We ran PET-OMat-S (machine-learned potential) on monoclinic GaAlSe3 (space group C2/m) (+2% biaxial strain in the (001) plane, other dimensions held) and found that its energy relative to the unstrained cell is 7.872 meV/atom and its mean in-plane stress, positive in tension is 2.599 GPa.
We ran GGA-PBEsol on trigonal InAl2N3 (space group P3m1) (-3% uniaxial strain along [1-100]) and found that its energy relative to the unstrained cell is 8.094 meV/atom and its uniaxial stress, positive in tension is -6.930 GPa.
We ran r²SCAN on an isolated sheet of Ga4SeS3 (+0.8% uniaxial strain in its plane, at right angles to a shortest lattice vector) and found that its energy relative to the unstrained cell is 0.352 meV/atom and its uniaxial stress, positive in tension is 0.636 N/m.
We ran MACE-MPA-0 (machine-learned potential) on orthorhombic LiC (space group Immm) (+1.5% biaxial strain in the (001) plane) and found that its energy relative to the unstrained cell is 2.348 meV/atom and its mean in-plane stress, positive in tension is 2.071 GPa.
When rhombohedral TiNiSi4 (space group R-3m) (-1% uniaxial strain along [11-20]) is calculated with MACE-MPA-0 (machine-learned potential), the energy relative to the unstrained cell is 0.562 meV/atom and the uniaxial stress, positive in tension is -1.207 GPa.
When ZrWSn2Se4S4 (space group C2/m) (+0.75% biaxial strain in the (100) plane) is calculated with LDA, the energy relative to the unstrained cell is 0.530 meV/atom and the mean in-plane stress, positive in tension is 0.486 GPa.
We ran rigid-ion Morse (force field) on ScAlO3 (space group Cm) (-1% biaxial strain in the (100) plane) and found that its energy relative to the unstrained cell is 1.305 meV/atom and its mean in-plane stress, positive in tension is -1.905 GPa.
We ran revPBE+D3(BJ) on SrSbSe2F (space group P4/nmm) (+2.4% biaxial strain in the (001) plane) and found that its energy relative to the unstrained cell is 9.034 meV/atom and its mean in-plane stress, positive in tension is 2.448 GPa.
When orthorhombic KFeCl3 (space group Pnma) (-0.75% biaxial strain in the (010) plane) is calculated with MACE-MPA-0 (machine-learned potential), the energy relative to the unstrained cell is 0.352 meV/atom and the mean in-plane stress, positive in tension is -0.302 GPa.
When monoclinic Ge2Si4C (space group Cm) (-3% biaxial strain in the (010) plane, other dimensions held) is calculated with PET-OMAD-S (machine-learned potential), the energy relative to the unstrained cell is 25.62 meV/atom and the mean in-plane stress, positive in tension is -8.344 GPa.
We ran SevenNet-0 (machine-learned potential) on orthorhombic Fe3NiB4 (space group Pmn21) (+0.75% biaxial strain in the (100) plane) and found that its energy relative to the unstrained cell is 0.573 meV/atom and its mean in-plane stress, positive in tension is 1.543 GPa.
We ran SevenNet-0 (machine-learned potential) on rhombohedral Pb4SSeTe2 (space group R3m) (+3% biaxial strain in the (0001) plane) and found that its energy relative to the unstrained cell is 9.347 meV/atom and its mean in-plane stress, positive in tension is 1.575 GPa.
We ran SevenNet-0+D3(BJ) (machine-learned potential) on orthorhombic NaLaTi2O6 (space group Amm2) (+1.2% biaxial strain in the (010) plane) and found that its energy relative to the unstrained cell is 3.151 meV/atom and its mean in-plane stress, positive in tension is 3.509 GPa.
We ran LDA on SnGe3Te4 (space group Pm) (+3% biaxial strain in the (001) plane) and found that its energy relative to the unstrained cell is 11.50 meV/atom and its mean in-plane stress, positive in tension is 2.194 GPa.
When NbW2 (space group I4/mmm) (+1.6% biaxial strain in the (001) plane, other dimensions held) is calculated with GGA-PBE (remark: doubtful), the energy relative to the unstrained cell is 14.61 meV/atom.
We ran PET-OMat-S (machine-learned potential) on orthorhombic Mn5FeSn2 (space group Amm2) (+2% uniaxial strain along [010], other dimensions held) and found that its energy relative to the unstrained cell is 4.177 meV/atom and its uniaxial stress, positive in tension is 4.723 GPa.
When monoclinic Ti3IrSi4 (space group Pm) (-0.8% biaxial strain in the (001) plane) is calculated with PET-OMat-S (machine-learned potential), the energy relative to the unstrained cell is 1.347 meV/atom and the mean in-plane stress, positive in tension is -1.827 GPa.
When Al6PAs2Sb3 (space group P3m1) (+1.5% biaxial strain in the (0001) plane) is calculated with PET-OMat-S (machine-learned potential), the energy relative to the unstrained cell is 4.393 meV/atom and the mean in-plane stress, positive in tension is 1.752 GPa.
When orthorhombic SnSiO4 (space group Pmn21) (+1.2% biaxial strain in the (001) plane) is calculated with PET-MAD-S 1.6 (machine-learned potential), the energy relative to the unstrained cell is 3.590 meV/atom and the mean in-plane stress, positive in tension is 4.839 GPa.
We ran rigid-ion Morse (force field) on TiSiO4 (space group Cmmm) (+1.6% biaxial strain in the (010) plane) and found that its energy relative to the unstrained cell is 9.397 meV/atom and its mean in-plane stress, positive in tension is 9.744 GPa.
When monoclinic SiO2 (space group C2) (-2% biaxial strain in the (001) plane) is calculated with Tersoff (force field), the energy relative to the unstrained cell is 5.075 meV/atom and the mean in-plane stress, positive in tension is -2.145 GPa.
When rhombohedral In4P2AsSb (space group R3m) (-0.8% biaxial strain in the (0001) plane) is calculated with LAK, the energy relative to the unstrained cell is 1.581 meV/atom and the mean in-plane stress, positive in tension is -0.941 GPa.
When an isolated sheet of TiSnS4 (-2.4% biaxial strain in its plane) is calculated with PET-MAD-S 1.6 (machine-learned potential), the energy relative to the unstrained cell is 12.51 meV/atom and the mean in-plane stress, positive in tension is -2.374 N/m.
We ran MACE-MPA-0 (machine-learned potential) on orthorhombic CdZn2O3 (space group Cmc21) (+1% biaxial strain in the (001) plane) and found that its energy relative to the unstrained cell is 1.372 meV/atom and its mean in-plane stress, positive in tension is 1.585 GPa.
We ran GGA-PBEsol on zincblende BeSe (+4.5% shear strain between [110] and [001]) and found that its energy relative to the unstrained cell is 7.163 meV/atom and its shear stress is 3.015 GPa.
We ran rVV10 on monoclinic Si2CGe (space group Cm) (-1% biaxial strain in the (001) plane) (remark: doubtful) and found that its energy relative to the unstrained cell is 0.547 meV/atom.
We ran SevenNet-l3i5 (machine-learned potential) on rhombohedral NiAl (space group R-3m) (+4.5% biaxial strain in the (0001) plane, other dimensions held) and found that its energy relative to the unstrained cell is 46.68 meV/atom and its mean in-plane stress, positive in tension is 11.67 GPa.
When rhombohedral ScInN2 (space group R-3m) (-2.4% biaxial strain in the (0001) plane, other dimensions held) is calculated with GGA-PBE, the energy relative to the unstrained cell is 21.30 meV/atom and the mean in-plane stress, positive in tension is -12.19 GPa.
When monoclinic Rb2NaAgTi2O6 (space group C2) (+2.25% shear strain between [001] and [010]) is calculated with PET-OMAD-S (machine-learned potential), the energy relative to the unstrained cell is 0.251 meV/atom and the shear stress is 0.509 GPa.
We ran MACE-MPA-0 (machine-learned potential) on trigonal Ta2Si3C5 (space group P3m1) (-0.75% uniaxial strain along [0001]) and found that its energy relative to the unstrained cell is 0.598 meV/atom and its uniaxial stress, positive in tension is -2.144 GPa.
We ran optB88-vdW on tetragonal Sr2ZrTiO6 (space group P4/mcc) (+1% biaxial strain in the (001) plane) and found that its energy relative to the unstrained cell is 2.201 meV/atom and its mean in-plane stress, positive in tension is 2.846 GPa.
We ran GGA-PBEsol on wurtzite-derived MgGeN2 (-1.5% biaxial strain in the (001) plane) (remark: doubtful) and found that its energy relative to the unstrained cell is 5.934 meV/atom.